crystal & system & method & electron affinity [eV] \\
\hline
NaAsF6 & (001) film, about 8 Å thick (on the ordered crystal's own axes), with Br for the outermost F & HSE06 hybrid DFT & 3.95 \\